First-principles data

[r2SCAN + dilute-defect thermodynamics] tetragonal MoSi2 (space group I4/mmm), V_Si (remark: this method missed its lab check on diffusion in compounds; may not be converged with the cell's size): E_f^eff (300 °C, stoichiometric) = 2.39 eV, apparent activation energy of defect formation at 300 °C for a 0.2 at.% Mo excess = 0.62 eV, apparent activation energy of defect formation at 300 °C for a 0.2 at.% Si excess = 3.59 eV